MACE-MPA-0 (machine-learned potential) gives a neutral indium-site vacancy (V_In) (3-fold site) in In2CTe in R3m (28-atom cell, μi = μi(pure element)) an energy of formation of 2.2 eV.
DFT (PBE) predicts that a neutral aluminum-site vacancy (V_Al) in gamma titanium aluminide (supercell size: 32 atoms, chemical potential limit: Ti-rich) has an energy of formation of 1.9 eV.
SevenNet-l3i5 (machine-learned potential) predicts that a neutral gallium-on-aluminum antisite (Ga_Al) in ordered Ga0.75Al0.25P in P3m1 (32-atom cell, μi = μi(pure element)) has an energy of formation of 0.5 eV.
PET-OMat-S (machine-learned potential) predicts that a neutral native tantalum interstitial (Ta_i) in TaPbS2 in P6_3/mmc (32-atom cell, μi = μi(pure element)) has an energy of formation of 2.3 eV.
SevenNet-0 (machine-learned potential) predicts that neutral interstitial hydrogen (H_i) in ordered Hf0.4Zr0.6N in C2/m (30-atom cell, μi = μi(pure element)) has an energy of formation of 0.8 eV.
DFT (PBE) gives a neutral silicon-on-tin antisite (Si_Sn) (site 1 of 2) in ordered Sn0.4Si0.6C in Cm (30-atom cell, μi = μi(pure element)) an energy of formation of -2.1 eV.
WC predicts that neutral interstitial nitrogen (N_i) in ditungsten boride in I4/mcm (B-rich chemical potentials, 24 atoms per supercell, biaxial ε∥ = -2% in (001)) (remark: doubtful: it includes the strain energy of another functional's geometry) has an energy of formation of 1.8 eV.
MS2 gives a neutral aluminum-on-vanadium antisite (Al_V) in vanadium aluminum carbide MAX phase (32-atom cell, μi = μi(pure element)) (remark: doubtful: it includes the strain energy of another functional's geometry) an energy of formation of 1.4 eV.